Simulation summary

Compound, Space group, measured, Functional, Remark, Result
Ta6SnSb, Pm-3, -, MS2, doubtful: the cell and its end members may not have kept one structure, ΔH_mix relative to Ta3Sb (Pm-3n) and Ta3Sn (Pm-3n) -4.448 meV per atom
delta-TiH2, Fm-3m, "a = 4.454 Å (CaF2 type), density = 3.75 g/cm³ (fcc)", PBEsol, -, a-axis length 4.376 Å; theoretical density 3.955 g/cm^3; average distance from each atom to its closest neighbor 1.895 Å; avg. distance from Ti to its 8 NNs 1.895 Å